We ran PBE+D3(BJ) on tetragonal Cd1 O2 Sn1 [P4mm] (remark: doubtful) and found that its cell length a is 3.935 Å. We ran PBE on tetragonal Bi1 O6 Pb2 Sc1 [P4/mmm] and found that its cell length a is 4.201 Å, its unit-cell edge length c is 8.360 Å, its density ρ is 8.602 g/cm^3, its average nearest-neighbor distance is 2.227 Å, its minimum first-shell distance around Bi is 2.082 Å and its d_max from Bi to its first coordination shell is 2.101 Å. We ran r2SCAN on calcite-type lutetium orthoborate (-1% biaxial strain in the (0001) plane) and found that its cell length a is 4.878 Å, its unit-cell edge length c is 16.38 Å, its density ρ is 6.901 g/cm^3, its average nearest-neighbor distance is 1.548 Å, its minimum first-shell distance around O is 1.377 Å and its d_max from O to its first coordination shell is 1.377 Å. In the lab, unstrained LuBO3 (calcite type, R-3c) shows a = 4.913, c = 16.214 Å. In the lab, unstrained LuBO3 (phase not stated) shows a density of 6.9 g/cm³. We ran PBE on tetragonal Nd1 Ni9 Si2 [I41/amd] and found that its cell length a is 9.807 Å and its unit-cell edge length c is 6.199 Å.